formula & system & functional & remark & isotropic ⁶⁹Ga hyperfine coupling a [MHz] & axial ⁶⁹Ga hyperfine coupling b (A∥ = a + 2b) [MHz] \\
\hline
wurtzite GaN & pair made of Li replacing Ga and Sc replacing Ga, charge -1, spin 1/2, about C1 symmetry, nucleus: Ga with 4 N at 1.92 to 1.95 Å, 1.95 Å from the atom with the most spin & r2SCAN on HSE06 geometries & the isotropic part lacks core polarization; in a test radical the isotropic part was over 25% off the all-electron value & -94.9 & 2.41 \\
monoclinic Ga$_2$O$_3$ & Tc replacing Ga, charge +2, spin 1, on the Ga site with 6 O at a mean 2.00 Å, about C1 symmetry, nucleus: Ga with 6 O at 1.91 to 2.18 Å, 3.17 Å from the atom with the most spin & DD-PBE0 on HSE06 geometries & the isotropic part lacks core polarization & 29.2 & 1.50 \\